formula, space group, case, method, remark, frequency of the lowest Γ-point optical mode (negative values denote imaginary frequencies) [1/cm]
Na3PO4, "I-42m, No. 121", on the lattice of Na3VO4, LDA, -, 134.6
CuPt-ordered InGaSb2, -, -, PBE, -, 35.95
ScPb2NbO6, Amm2, -, MACE-MPA-0 (machine-learned potential), -, 42.48
W6PtAl, "Pm-3, No. 200", -, EAM (force field), -, 108.2
Al4TeSe2S, -, "2D form, +3% biaxial strain in its plane", CHGNet 0.3.0+D3(BJ) (machine-learned potential), -, -36.16
NbSiC2, "P6_3mc, No. 186", -, PET-OMAD-S (machine-learned potential), -, 66.80
LiNiGa2, Fm-3m, on the lattice of LiPtGa2, MACE-MPA-0 (machine-learned potential), -, 111.1
trigonal K3NaCr2O8, -, at 1.5 GPa, PBE, -, 35.04
Y2PtZn, "P4/mmm, No. 123", +0.5% biaxial strain in the (001) plane, r2SCAN, -, 84.51
γ-TiAl, "P4/mmm, No. 123", at 3 GPa, PBEsol, -, 281.5
TaVSe2, "R-3m, No. 166", -, SevenNet-l3i5 (machine-learned potential), doubtful: it relaxed to a cell whose proportions differ from the given one's by over 8%, 35.96
Ga2PSb, P-4m2, +3% biaxial strain in the (001) plane, PET-OMAD-S (machine-learned potential), -, 73.80
MnCdSb2S2, "Pm, No. 6", -, SevenNet-l3i5 (machine-learned potential), -, 46.18
HfSi3C2Ge2, Amm2, -, PET-OMat-S (machine-learned potential), -, -89.91
Si3H, -, "sheet, -2% biaxial strain in its plane", PET-MAD-S 1.6 (machine-learned potential), -, 71.33
ZrCrN2, "P-6m2, No. 187", -, PBE, -, -125.7